When MnRh2S4 [I41/amd] is calculated with B1WC, the theoretical largest energy gap near the Fermi level is 1.740 eV, the theoretical highest occupied to lowest unoccupied eigenvalue gap is 1.740 eV and the largest atomic spin magnetic moment is 4.270 μ_B.

When an As atom occupying a Ge lattice site (AsGe) (site 2 of 5) in Si6CGe5 [Pm] (1 in 20) is calculated with vdW-DF2, the mean density of states in a window of roughly ±0.4 eV centred on E_F is 0.081 states/eV per atom.

We ran r²SCAN-L on a neutral Mo-on-As antisite (MoAs) in MoPAs [C2/m] (36-atom cell) and found that its mean density of states in a window of roughly ±0.4 eV centred on E_F is 0.415 states/eV per atom.

When a Sr atom occupying a La lattice site (SrLa) in La4Rh [I41/amd] (1 in 24) is calculated with N12, the mean density of states in a window of roughly ±0.4 eV centred on E_F is 1.522 states/eV per atom.

When a Zr atom occupying a Ti lattice site (ZrTi) (site 1 of 5) in Ti5Ta3N4 [P4mm] (1 in 20) is calculated with hybrid DFT (HSE06), the energy of substitution is 0.74 eV.

We ran DFT (r2SCAN) on the (110) CaHf4Zn5 surface [P4/mmm] (7.0 Å film) and found that its mean density of states in a window of roughly ±0.2 eV centred on E_F is 0.768 states/eV per atom.

We ran hybrid DFT (HSE06) on Fe substituting for Ru (site 4 of 4) in Ru7Ir3 [P-6m2] (14.3% Fe) and found that its mean density of states in a window of roughly ±0.4 eV centred on E_F is 0.696 states/eV per atom, its electron spin polarization in an energy window around E_F is -8.61 %, its total magnetic moment per cell is 3.145 μ_B and its largest atomic spin magnetic moment is 3.454 μ_B.

When the (001) surface of LaIr4Ge6 [I-42m] (8.9 Å film) is calculated with hybrid DFT (HSE06), the mean density of states in a window of roughly ±0.2 eV centred on E_F is 0.275 states/eV per atom.